- ordered Cs₀.₂₅Rb₀.₇₅BaI₃ (Pm): GGA-PBEsol electron band mass 0.96 m₀
- Pb₄SnTeS₄ (Cm): GGA-PBEsol (remark: doubtful: the gap is so narrow that the bands may be inverted) electron band mass 0.17 m₀
- ordered Sn₀.₅Si₀.₅C (P6₃mc): GGA-PBE electron band mass 0.35 m₀
- ordered Na₀.₅Li₀.₅NbBr₆ (Pc), freestanding sheet, layer count 1: PBE+D3(BJ) (remark: doubtful) electron band mass 1.69 m₀